Simulation summary

According to r²SCAN, a (001)-oriented surface of Sn3Ge [Pmma] has a surface energy of 0.70 J/m². At the r2SCAN+rVV10 level, SnZrS4 [P21/m] shows a density of 3.73 g/cm³, an energy above competing phases of 70 meV/atom and a cohesive energy of 4.71 eV/atom. According to r2SCAN with spin-orbit coupling, InAuZn2O4 [R3m] (temperature: 300, doping: 20) has a conductivity mass with 10²⁰ electrons per cm³ at 300 K of 0.35 mₑ, a peak power factor with electrons at 300 K for 10 fs of 2.0 μW/(cm K²), a peak power factor with electrons at 300 K for 10 fs along the best axis of 2.0 μW/(cm K²), a conductivity mass with 10²⁰ holes per cm³ at 300 K of 0.72 mₑ, a peak power factor with holes at 300 K for 10 fs of 36.5 μW/(cm K²) and a peak power factor with holes at 300 K for 10 fs along the best axis of 54.7 μW/(cm K²). According to r2SCAN+rVV10, rocksalt indium monoantimonide (NM calculation) has a density of 7.08 g/cm³, a cohesive energy of 2.78 eV/atom and a states at Fermi level of 0.591 per eV per atom. In the lab, InSb (F-43m) shows a density of 5.78 g/cm³ (300 K). In the lab, InSb (zincblende, F-43m) shows a cohesive energy of 538 kJ/mol, or 2.79 eV per atom (298 K, atomization enthalpy from thermochemical data). According to r2SCAN+rVV10, InSbO3 [Pccn] has a net moment of 0.00 μB per atom. At the r2SCAN+rVV10 level, TiNdTe3 [P21/m] (remark: 4f moments left out) shows a net moment of 0.01 μB per atom. According to r²SCAN, a (104)-oriented surface of Fe2CaSi2 [I4/mmm] has a surface energy of 1.41 J/m². According to r2SCAN+U, HfNi3O5 [P3] has a density of 7.69 g/cm³ and an energy above competing phases of 70 meV/atom. According to r²SCAN, MnAl8B18 [R-3m] has a shear modulus of 124 GPa and a Young's modulus of 307 GPa. According to r2SCAN+rVV10, AgHgSe2 [R-3m] has an energy above competing phases of 86 meV/atom and a states at Fermi level of 0.51 per eV per atom. At the r²SCAN level, Lu3Li2Si3 [Cmcm] shows an energy of formation of -0.60 eV per atom. At the HSE06 level, MgK2SiO4 [C2221] shows a computed least direct gap of 5.57 eV.